DFT results

Task: estimate the r²SCAN+rVV10 result for the reaction Hf-O + H2 → Hf-H + H-O of one molecule with one Hf-O bond in amorphous HfO2 (at one 2 Å bond picked as typical, with the attacked Hf bonded to 5 O, and the leaving O to 4 Hf at angles of 102°, 108° and 123° to the bond, at the transition state) (remark: a learned potential made the glass; other bonds change too; the attacked bond doesn't fully break; a higher saddle may lie on the way).
Answer: distance from the attacked Hf to the leaving O 2.11 Å, distance from the attacked Hf to the molecule's attacking H 1.98 Å, distance from the molecule's attacking H to the transferred H 2.01 Å and distance from the leaving O to the transferred H 0.98 Å

Q: What does r²SCAN+rVV10 give for the reaction Hf-O + H2 → Hf-H + H-O of one molecule with one Hf-O bond in HfSiO₄ glass (at one 1.94 Å bond picked for a low transition state and for a low product, with the attacked Hf bonded to 7 O, and the leaving O to 2 Hf at an angle of 122° to the bond, in the product) (remark: a learned potential made the glass; other bonds change too; the attacked bond doesn't fully break)?
A: The distance from the attacked Hf to the leaving O is 2.12 Å, the distance from the attacked Hf to the molecule's attacking H is 1.93 Å, the distance from the molecule's attacking H to the transferred H is 2.45 Å and the distance from the leaving O to the transferred H is 0.97 Å.